First-principles data

Formula & Symmetry & Case & Theory & Remark & Result & expt. \\
\hline
amorphous SiO2 with 4.1 OH per nm², carrying the product of O-H* + Ru(dmpd)2 → O-Ru(dmpd)* + Hdmpd & - & reaction Ru(dmpd)* + H2 → RuH* + Hdmpd, supercell area 1.45 nm², p_gas = 10 Pa & transition-state theory on r2SCAN+rVV10 & not checked against measurements; a spin crossing wasn't calculated; one patch of a glass that a learned potential made; the precursor's own reaction is doubtful; the product can fall back, so it assumes a further step that takes 1 s; the slab has a lower form & log10 of the net rate per site in s⁻¹ at 150 °C, ignoring competing reactions -7.2; log10 of the net rate per site in s⁻¹ at 250 °C, ignoring competing reactions -7.8; log10 of the net rate per site in s⁻¹ at 350 °C, ignoring competing reactions -8.3; log10 of the net rate per site in s⁻¹ at 450 °C, ignoring competing reactions -7.5 & - \\
the gas-phase reaction InF2(OH) → InF(OH) + F & - & - & r2SCAN-D4//PBE0-D3(BJ) & not checked against measurements & enthalpy of bond dissociation at 298 K 426.3 kJ/mol & - \\
amorphous In-Zn oxide (In:Zn = 1:3) & - & In atom (neighbours O at 2.06, 2.08, 2.10, 2.19 and 2.27 Å; nearest metal Zn at 3.07 Å; 4.53 Å from the defect) at interstitial H (charge 0; as H on metal; nearest metals Zn at 1.7 Å, Zn at 2.1 Å, Zn at 2.8 Å, Zn at 3.0 Å and Zn at 3.1 Å) & DFT-r2SCAN & a learned potential made the glass; the structure isn't a minimum in HSE06; this method's Ga and In couplings were 30 to 70% too small in two measured radicals; the isotropic part lacks core polarization; this form is never the stable one in HSE06 & ¹¹⁵In hyperfine tensor average (Axx + Ayy + Azz)/3 -27.4 MHz; ¹¹⁵In hyperfine coupling tensor principal component (smallest in magnitude) -25.8 MHz; ¹¹⁵In hyperfine coupling tensor principal component (intermediate in magnitude) -28.2 MHz; largest-magnitude eigenvalue of the In-115 hyperfine matrix -28.3 MHz & - \\
monoclinic zirconia & P2_1/c & C interstitial defect (C_i), charge -1, spin 1/2, about C1 symmetry, nucleus: O with 4 Zr at 2.16 to 2.31 Å, 2.69 Å from the atom with the most spin & r2SCAN on HSE06 geometries & this charge is never the stable one; in a test radical the isotropic part was over 25% off the all-electron value & isotropic hyperfine parameter a for ¹⁷O -21.5 MHz; axial component of the ¹⁷O hyperfine tensor, (A∥ − A_iso)/2 -6.04 MHz & - \\
gaseous WF3 & - & - & ωB97M(2)//PBE0-D3(BJ) & - & quartet-to-broken-symmetry-doublet energy difference 17.0 kJ/mol & - \\
surface-bound AlH(MeNC(Me)NMe) on Ru(0001) & - & Me-amd: N,N'-dimethylacetamidinate & rev-vdW-DF2 & - & d_Al–H of the adsorbed species 1.89 Å & - \\
amorphous In-Ga-Zn-O (In:Ga:Zn = 4:1:1) & - & In atom (bonded to 5 O; to 6 O without the defect; 2.65 Å from the defect) at an O vacancy (charge +2; the missing O was bonded to 3 In and 1 Zn; nearest metals In at 2.4 Å, In at 2.6 Å, Zn at 2.6 Å, In at 2.7 Å and In at 3.3 Å) & DFT-r2SCAN & not checked against measurements; a learned potential made the glass; without the cell's charged background, about 0.2 eV higher per unit of positive charge; with the core hole its sign may differ & initial-state indium 1s core-electron binding energy minus its mean value in the film without defects 0.37 eV; ΔEB(In 1s, initial state) with respect to the same site in the defect-free cell 0.22 eV & - \\
Ge (germanium) & - & As substitutional (As_Ge) & DD-RSH-CAM + a hydrogenic model with r2SCAN's band mass & an unsure finite-size correction; spin-orbit coupling matters here, and is left out; too shallow, from the light mass at Γ; not converged with the cell's size; this method missed its lab check & (+/0) charge transition level above the VBM 0.71 eV; (+/0) charge transition level below the CBM 0.00 eV & Ge (Fd-3m): defect level below the conduction band = 14.17 meV (for As, donor, ground 1s(A1) state), defect level below the conduction band = 0.014 eV (for As, donor, ground state) \\
the gas-phase dissociation Si(CF3)Cl⁺ → Si(CF3) + Cl⁺ & - & - & ωB97M-V//ωB97X-D3(BJ) & not checked against measurements & dissociation energy (T = 0 K) 8.05 eV & - \\
interstitial F in a stack of monoclinic HfO2(001) between Ti3AlC(001) electrodes & - & 4.1 Å inside the electrode from interface 1, 7.5×10¹³ per cm² & DFT-PBEsol & one site in one model; the oxide holds a little charge at the Fermi level; only its sign was checked against measurements & change in n-type Schottky barrier height, ΔSBH_n (positive with rising EWF) 0.00 eV & - \\
RuAl (ruthenium aluminide) & Pm-3m & biaxial tension, εxx = εyy, σzz = 0, z ⊥ (111) & DFT-PBEsol & past the first instability in r2SCAN & average in-plane true stress at 10% biaxial strain 30.1 GPa; average in-plane true stress at 12% biaxial strain 32.9 GPa; average in-plane true stress at 14% biaxial strain 34.8 GPa; average in-plane true stress at 16% biaxial strain 36.1 GPa; average in-plane true stress at 18% biaxial strain 36.7 GPa; average in-plane true stress at 20% biaxial strain 36.8 GPa & - \\
aqueous conversion of [In(NH3)2(OH)(H2O)3]²⁺ (distorted octahedral, singlet) to [In(NH3)2(OH)(H2O)2]²⁺ (trigonal bipyramidal, singlet) & - & balanced with H2O(l) & PBE0-D3(BJ)/SMD//B3LYP-D4 with no outer waters & not checked against measurements & standard Gibbs energy change at 25 °C 4.9 kJ/mol & - \\
Ag (silver) & Fm-3m & atomic Cl adsorbate on the (111)-oriented surface, Cl in an hcp site at the close-packed B-type step (triangular microfacet) of unreconstructed vicinal (332), coordinated to 1 step-edge Ag and 2 terrace Ag, terrace width 13.2 Å, one Cl per 8.6 Å of step & DFT-PBEsol & not checked against measurements & energy relative to the most stable terrace site -0.04 eV & - \\
gadolinium-doped HfO2, monoclinic P21/c polymorph, 6.25% cation-site substitution, 1.56% of O sites vacant as compensation & - & Hf30Gd2O63 SQS supercell, one configuration, matched to the polar phase's (111) plane at 0% biaxial strain, own lowest-energy orientation & DFT-r2SCAN & not checked against measurements; the monoclinic phase is strongly distorted & εr^S (static, mean) 25.0; static permittivity normal to the film at fixed strain, with its long axis at about 55° to the film's normal, its twofold axis at about 55° to the film's normal and the normal within its acute angle 22.6; average high-frequency dielectric constant ε∞ 4.49; lowest principal static κ at fixed strain 16.2; intermediate principal component of the static permittivity tensor (clamped) 23.1; greatest principal value of the static relative permittivity tensor at zero strain change 35.6 & - \\
Ru2Si & Pnma & r2SCAN-optimized geometry with lattice parameters b < a < c & HSE06 + Boltzmann transport with a constant relaxation time & the same calculation in r2SCAN missed its lab check on Hall coefficients for a constant mean free path; a component's sign depends on the scattering that is assumed & ordinary RH (B ∥ a, B → 0, 295 K) 3.15 ×10⁻¹⁰ m³/C; ordinary Hall coefficient R0 at 295 K in a weak field parallel to b (negative for electron-like carriers) 1.33 ×10⁻¹⁰ m³/C; low-field ordinary RH (295 K, H ∥ c) 0.426 ×10⁻¹⁰ m³/C; ordinary Hall coefficient R0 in the weak-field limit at 295 K, averaged over directions (negative for electron-like carriers) 1.64 ×10⁻¹⁰ m³/C & - \\
amorphous HfO2 surface bearing 6.7 OH groups per nm² & - & reaction O-H* + HfCp(NMe2)3 → O-Hf(C5H5)(NMe2)2* + HNMe2 (HfCp(NMe2)3 = (cyclopentadienyl)tris(dimethylamido)hafnium) at a full inhibitor layer of isopropanol (bound by iPrOH + OH* → C3H7O* + H2O; 5.0 per nm²), 1.19 nm² surface unit cell & ωB97M-V//r2SCAN+rVV10 & not checked against measurements; a surface atom is drawn up, over an unknown barrier; from a constrained structure, not a true saddle; one patch of a glass that a learned potential made & saddle-point energy relative to the isolated reactants 5.77 eV; transition-state energy relative to the adsorbed state 6.66 eV; change in transition-state energy on inhibition, inhibited minus uninhibited, most favourable site on each surface 7.58 eV & - \\
MgO (magnesium oxide) & - & N-vacancy pair (N_O–V_Mg), most stable configuration of each charge state & DFT-r2SCAN & the supercell may bias an open shell's anisotropy; not checked against measurements & lowest eigenvalue of the elastic dipole tensor in charge state +1, with the Fermi level at the VBM (positive for lattice expansion) 2.6 eV; intermediate principal component of the defect elastic dipole in charge state +1, Fermi energy at the valence-band maximum, positive for a defect that expands the host 9.4 eV; maximum principal elastic dipole, charge +1, EF − E_VBM = 0 (positive for expansion) 10.7 eV & - \\
H2O + Ti(NH2)3(NHTi(NH2)3) → Ti(NH2)4 + Ti(OH)(NH2)3 (in water) & - & 1 molar in pure water, molecules treated as undissociated, explicit solvent omitted & LC-ωPBE-D3(BJ)/SMD//B3LYP-D4 & checked against only a few measurements & G(products) − G(reactants) at 25 °C -100.4 kJ/mol & - \\
a-InGaZnO4 (cooling rate 270 K/ps) & - & Zn atom (bonded to 4 O at 1.97 to 2.02 Å), quenched, defect-free, sample ID 2 & DFT-r2SCAN & such values missed their lab check; a learned potential made the glass & zinc-67 quadrupolar coupling C_Q 13.0 MHz; quadrupole asymmetry parameter η 0.72 & - \\
a-In-Ga-O (cation ratio In:Ga = 1:5) & - & O atom (neighbours Ga at 1.85 Å (which has 4 O), Ga at 1.92 Å (4 O), Ga at 1.95 Å (4 O); 3.16 Å from the defect) at an O vacancy (charge +1; the missing O was bonded to 1 In and 2 Ga; nearest metals Ga at 1.9 Å, In at 2.2 Å, Ga at 2.4 Å, Ga at 3.4 Å and Ga at 3.7 Å) & LAK on r2SCAN geometries & not checked against measurements; a learned potential made the glass; this form is never the stable one in HSE06 & contact hyperfine parameter for O-17 -48.5 MHz; principal value of A(¹⁷O) with the smallest magnitude -41.8 MHz; intermediate-magnitude principal value of the ¹⁷O hyperfine tensor -42.0 MHz; largest-magnitude ¹⁷O A-tensor principal component -61.8 MHz & - \\
La-doped layered hexagonal Ga0.75Sc0.25N (8.33% of cation sites, layers held flat) & - & cell and ions relaxed to zero stress, single Ga32Sc12La4N48 SQS cell & r2SCAN+rVV10 & - & effective CN of Ga 3.8; mean bond length around Ga 1.990 Å; effective CN of La 4.7; mean bond length around La 2.350 Å; effective CN of Sc 4.4; mean bond length around Sc 2.125 Å & - \\
removal of one chlorine atom from an isolated WF2Cl3 molecule to leave WF2Cl2 & - & - & B2GP-PLYP-D3(BJ)//ωB97X-D3(BJ) & not checked against measurements & bond dissociation energy D_0 3.43 eV & - \\
reaction Ti(Cp)* + H* → Ti* + CpH* on Si-terminated C49-TiSi2(021) (axes a < c < b) & - & - & optB88-vdW//rev-vdW-DF2 & the same calculation in rev-vdW-DF2 missed its lab check; only an estimate, as no saddle converged & activation energy relative to the separately adsorbed reactants 2.65 eV & - \\
ferroelectric lithium tantalate & R3c & Sn substitutional on Li (Sn_Li), at the chemical-potential limit giving the lowest formation energy, Δμ(Sn) = 0 eV, Δμ(Li) = -2.39 eV (elemental references) & r2SCAN with HSE06 band edges & not checked against measurements & E_form at the VBM (q = +3) -9.45 eV; E_form at the VBM (q = +2) -4.98 eV; E_form at the VBM (q = +1) -1.33 eV; defect formation enthalpy with the Fermi energy at midgap -1.29 eV & - \\